According to r2SCAN, CuAlGaS3Br (Cm) has an average distance d_avg from Ga to the 4 nearest atoms of 2.299 angstrom and an average distance d_avg from Al to the 4 nearest atoms of 2.284 angstrom.